DFT results

Task: estimate the r²SCAN result for Y8CuSc7O32 (space group Cm).
Answer: crystallographic density D_x 4.69 g/cm3, decomposition energy ΔE_d (compound minus competing phases) 111 meV per atom and energy of cohesion 6.19 eV/atom

Q: What does r²SCAN give for magnesium silicon arsenide (MgSiAs2) (space group Pmc21)?
A: The crystallographic density D_x is 3.58 g/cm3 and the energy of cohesion is 3.40 eV/atom.

Task: estimate the r2SCAN+D3 result for IrBa3 (space group P63/mcm).
Answer: crystallographic density D_x 5.11 g/cm3, decomposition energy ΔE_d (compound minus competing phases) 47 meV per atom and density of states at the Fermi energy 0.69 per eV per atom

Task: estimate the r²SCAN result for ThRb3SbO6 (space group R-3c).
Answer: crystallographic density D_x 5.52 g/cm3, decomposition energy ΔE_d (compound minus competing phases) 147 meV per atom and energy of cohesion 4.75 eV/atom

Q: What does r²SCAN give for NiPtCuIn (space group Pmmm)?
A: The crystallographic density D_x is 12.63 g/cm3, the decomposition energy ΔE_d (compound minus competing phases) is 55 meV per atom, the energy of cohesion is 4.41 eV/atom and the density of states at the Fermi energy is 0.35 per eV per atom.

Task: estimate the r²SCAN result for CaNiSi (space group Pnma).
Answer: crystallographic density D_x 4.14 g/cm3, decomposition energy ΔE_d (compound minus competing phases) 84 meV per atom, energy of cohesion 4.31 eV/atom and density of states at the Fermi energy 0.58 per eV per atom

Task: estimate the r²SCAN result for SnPd2Ca (space group P63/mmc).
Answer: crystallographic density D_x 7.47 g/cm3, decomposition energy ΔE_d (compound minus competing phases) 17 meV per atom, energy of cohesion 4.12 eV/atom and density of states at the Fermi energy 0.53 per eV per atom

Q: What does r²SCAN give for Ga3F8 (space group I4/mmm)?
A: The crystallographic density D_x is 3.14 g/cm3, the decomposition energy ΔE_d (compound minus competing phases) is 39 meV per atom and the energy of cohesion is 4.15 eV/atom.

Q: What does r2SCAN+rVV10 give for PdSnIrSbS2 (space group Pca21)?
A: The crystallographic density D_x is 8.84 g/cm3, the decomposition energy ΔE_d (compound minus competing phases) is 28 meV per atom and the energy of cohesion is 4.63 eV/atom.

Q: What does r2SCAN+rVV10 give for BiSnGa (space group I4mm)?
A: The crystallographic density D_x is 8.68 g/cm3, the decomposition energy ΔE_d (compound minus competing phases) is 185 meV per atom, the energy of cohesion is 2.83 eV/atom and the density of states at the Fermi energy is 0.43 per eV per atom.

Task: estimate the r²SCAN result for Zn6HgGe7F42 (space group R-3).
Answer: crystallographic density D_x 4.70 g/cm3, decomposition energy ΔE_d (compound minus competing phases) 6 meV per atom and energy of cohesion 3.90 eV/atom

Q: What does r²SCAN give for LuZnBePO4F4 (space group I-4m2)?
A: The crystallographic density D_x is 5.34 g/cm3, the decomposition energy ΔE_d (compound minus competing phases) is 59 meV per atom and the energy of cohesion is 5.43 eV/atom.

Q: What does r²SCAN give for alpha-vanadium oxysulfate?
A: The crystallographic density D_x is 3.40 g/cm3, the decomposition energy ΔE_d (compound minus competing phases) is 15 meV per atom and the energy of cohesion is 5.03 eV/atom.
Experiment gives it a density of 3.36 g/cm³ (α, powder, X-ray density).

Task: estimate the r²SCAN result for ZrSrGeO5 (space group C2/c).
Answer: crystallographic density D_x 4.87 g/cm3, decomposition energy ΔE_d (compound minus competing phases) -6 meV per atom and energy of cohesion 6.18 eV/atom

Task: estimate the r2SCAN+rVV10 result for Ba3Ge4Se (space group I4/mcm).
Answer: crystallographic density D_x 5.27 g/cm3, decomposition energy ΔE_d (compound minus competing phases) -23 meV per atom and energy of cohesion 4.31 eV/atom

Q: What does GGA-PBEsol give for Zr3Sb (space group P42/n)?
A: The crystallographic density D_x is 7.34 g/cm3, the decomposition energy ΔE_d (compound minus competing phases) is 10 meV per atom and the density of states at the Fermi energy is 0.80 per eV per atom.